Simulation summary

Ni2Si [Pnma], sulfur interstitial defect, alternative low-energy site, S coordinated by 4 Ni and 2 Si, host Si displaced off lattice sites, 1.04 Å from the nearest ideal Si site
functional: RPBE on rescaled r²SCAN geometries
remark: not checked against measurements; the small cell strains the interstitial, raising its energy
energy relative to the most stable r2SCAN site (S with 4 Ni and 2 Si neighbors) excluding zero-point energy: 0.15 eV

TiSi2 [Cmcm], sulfur interstitial defect, another low-energy configuration, S with 2 Si and 3 Ti neighbors and 1.13 Å from the closest Si site of the perfect crystal, host Si pushed off-site
functional: r2SCAN
remark: not checked against measurements
energy relative to the most stable r2SCAN site (S with 3 Si and 2 Ti neighbors) excluding zero-point energy: 0.04 eV

Ta [P42/mnm], hydrogen interstitial defect, alternative low-energy site, H coordinated by 4 Ta, 1.87 Å from the nearest ideal Ta position
functional: r²SCAN+rVV10 on rescaled r²SCAN geometries
remark: not checked against measurements
energy relative to the most stable r2SCAN site (H with 4 Ta neighbors) excluding zero-point energy: 0.13 eV

MoN [Pnma], interstitial B, another low site, B takes a site of N and pushes that atom out, B next to 6 Mo, host N displaced off the lattice sites, 0.07 Å from the nearest ideal N site
functional: RPBE on rescaled r²SCAN geometries
remark: not checked against measurements
energy above the r2SCAN most stable configuration, 1-fold N-coordinated B with host N shifted from its lattice positions, ZPE not included: -0.11 eV